DFT results

When Nb5Si3 (I4/mcm) is measured, the density is 7.19 g/cm³ (β, X-ray). DFT (r2SCAN) predicts that Nb5Si3 (space group I4/mcm) has a density of 7.13 g/cm³, an energy above competing phases of 44 meV/atom, a cohesive energy of 6.46 eV/atom and a states at Fermi level of 0.47 per eV per atom. r2SCAN+U gives Sr3Ti5O12 (space group Ia-3d) a density of 4.29 g/cm³ and an energy above competing phases of 31 meV/atom. Measurements on RhTe2 (P-3m1) find a density of 8.26 g/cm³ (X-ray density). vdW-DF-cx predicts that 1T-rhodium ditelluride (space group P-3m1) has a density of 8.40 g/cm³, an energy above competing phases of 28 meV/atom and a states at Fermi level of 0.54 per eV per atom. DFT (r2SCAN) gives BeCdSi2P4 (space group I-4) a density of 3.31 g/cm³, an energy above competing phases of 48 meV/atom and a cohesive energy of 3.79 eV/atom. r2SCAN+rVV10 predicts that ScGaO3 (space group P63cm) has a density of 5.01 g/cm³, an energy above competing phases of -4 meV/atom and a cohesive energy of 6.19 eV/atom. DFT (r2SCAN) predicts that K3GaF6 (space group Fm-3m) has a density of 3.04 g/cm³, an energy above competing phases of 24 meV/atom and a cohesive energy of 4.10 eV/atom. DFT (r2SCAN) gives MnCoGa (space group P3m1) a density of 8.24 g/cm³, an energy above competing phases of 67 meV/atom, a cohesive energy of 3.79 eV/atom and a states at Fermi level of 0.48 per eV per atom. r2SCAN+rVV10 predicts that Ta5As4 (space group I4/m) has a density of 12.13 g/cm³, an energy above competing phases of 0 meV/atom, a cohesive energy of 6.60 eV/atom and a states at Fermi level of 0.29 per eV per atom. r2SCAN+U predicts that Sr3TiVO7 (space group I4mm) has a density of 5.13 g/cm³ and an energy above competing phases of 4 meV/atom. DFT (r2SCAN) predicts that SrCuScTe3 (space group Cmcm) has a density of 5.71 g/cm³, an energy above competing phases of -3 meV/atom and a cohesive energy of 4.06 eV/atom. DFT (r2SCAN) gives Th2Ir6B (space group Fm-3m) a density of 18.24 g/cm³, an energy above competing phases of -22 meV/atom, a cohesive energy of 7.54 eV/atom and a states at Fermi level of 0.59 per eV per atom. r2SCAN+rVV10 predicts that BiZnO2Cl (space group P21/m) has a density of 6.41 g/cm³, an energy above competing phases of 76 meV/atom and a cohesive energy of 3.74 eV/atom.